Within r²SCAN, Ca3RhZn8 (space group R3m) is found to have a worst-axis resistivity scaling figure of merit ρ_0 × λ of 20.2 ×10⁻¹⁶ Ω m².

Ta₄Pd₃Te₁₆ (space group C2/m, No. 12) was studied in r2SCAN+rVV10, where its avg. Bader vol. (Pd) equals 18.0 Å³, its avg. Bader vol. (Ta) equals 15.0 Å³ and its avg. Bader vol. (Te) equals 32.0 Å³.